Calculated properties

crystal & symmetry & theory & result \\
\hline
MoSe2 on InSe & - & HSE06 with r2SCAN's spin-orbit shift & calculated Eg(InSe) 2.39 eV; calculated Eg(MoSe2) 1.79 eV \\
BeGa2SnP4 & P-42m & DFT (r2SCAN) & heat of formation -0.4 eV/atom \\
1L-SiH/1L-BiTeBr & - & HSE06 with r2SCAN's spin-orbit shift & calculated Eg(SiH) 2.91 eV \\
Fm-3m ZrN(100) on P-62m SrAs(10-10) & - & r2SCAN+rVV10 & shortest interfacial contact distance 2.73 angstrom; interfacial dipole energy -0.487 eV \\